crystal	system	functional	remark	result
single Pb atom adsorbed on clean GaN(10-10)	-	r2SCAN+rVV10	this method missed its lab check on metal adatoms	energy change on adsorbing an isolated atom on the surface (negative if bound) -2.599 eV
α-quartz SiO₂(0001) hydroxylated with 9.7 geminal silanols per nm²	one impact of a neutral 25 eV Ar atom, incident along the normal, aimed at a point 0.1 Å from the highest Si atom, on a line that passes 1.36 Å from O at the top and 1.42 Å from O 0.2 Å below the top, slab at 0 K	r2SCAN molecular dynamics	one trajectory, not a mean	maximum depth d_max of Ar below the topmost host atom (negative above it) -0.35 angstrom; closest-approach distance r_min of the projectile to any hydrogen atom 2.35 angstrom; closest-approach distance r_min of the projectile to any oxygen atom 1.88 angstrom; closest-approach distance r_min of the projectile to any silicon atom 1.62 angstrom